- Y2Cu2O5 (space group P42/m): r2SCAN+U maximum atomic magnetic moment μ_max 0.60 μ_B, saturation magnetization 0.00 T, E(lowest non-FM order) − E(FM) -27.9 meV per magnetic atom
- Mg3Co2Ru (space group Fd-3m): r2SCAN maximum atomic magnetic moment μ_max 1.58 μ_B, saturation magnetization 0.44 T, magnitude of the spin polarisation of the Fermi-level density of states 51 %, E(lowest non-FM order) − E(FM) 16 meV per magnetic atom
- VPd5Se (space group P4/mmm): r2SCAN maximum atomic magnetic moment μ_max 1.85 μ_B, saturation magnetization 0.00 T, magnitude of the spin polarisation of the Fermi-level density of states 0.00 %, E(lowest non-FM order) − E(FM) -30 meV per magnetic atom
- FeGa2Ti6O6 (space group C2/m): r2SCAN maximum atomic magnetic moment μ_max 3.07 μ_B, saturation magnetization 0.00 T, magnitude of the spin polarisation of the Fermi-level density of states 0.00 %, E(lowest non-FM order) − E(FM) -35 meV per magnetic atom
- AgMoO(PO4) (space group C2/c): r2SCAN+U maximum atomic magnetic moment μ_max 1.14 μ_B, saturation magnetization 0.00 T, E(lowest non-FM order) − E(FM) -2 meV per magnetic atom
- La2FeS4 (space group P21/c): r2SCAN+rVV10 maximum atomic magnetic moment μ_max 3.18 μ_B, saturation magnetization 0.00 T, E(lowest non-FM order) − E(FM) -9 meV per magnetic atom
- Cs4Cu5Al3F24 (space group C2/m): r2SCAN+U (remark: the magnetic order is undecided) maximum atomic magnetic moment μ_max 1.21 μ_B, saturation magnetization 0.04 T, E(lowest non-FM order) − E(FM) -10.3 meV per magnetic atom
- U3N5 (space group C2/c): r2SCAN maximum atomic magnetic moment μ_max 0.95 μ_B, saturation magnetization 0.31 T, E(lowest non-FM order) − E(FM) 6 meV per magnetic atom
- Ag3SnF8 (space group C222): r2SCAN (remark: the magnetic order is undecided) maximum atomic magnetic moment μ_max 0.31 μ_B, saturation magnetization 0.05 T, magnitude of the spin polarisation of the Fermi-level density of states 96 %, E(lowest non-FM order) − E(FM) 2 meV per magnetic atom
- ScMg3TiSb4 (space group P21/m): r2SCAN+rVV10 maximum atomic magnetic moment μ_max 0.62 μ_B, saturation magnetization 0.00 T, magnitude of the spin polarisation of the Fermi-level density of states 0.00 %, E(lowest non-FM order) − E(FM) -7 meV per magnetic atom
- Mn4AlSnGe (space group I4/mmm): r2SCAN (remark: the magnetic order is undecided) maximum atomic magnetic moment μ_max 3.93 μ_B, saturation magnetization 0.00 T, magnitude of the spin polarisation of the Fermi-level density of states 0.00 %, E(lowest non-FM order) − E(FM) -70 meV per magnetic atom
- NaGdCr4S8 (space group Pmn21): r2SCAN (remark: the magnetic order is undecided) maximum atomic magnetic moment μ_max 6.96 μ_B, saturation magnetization 0.23 T, E(lowest non-FM order) − E(FM) 0.0 meV per magnetic atom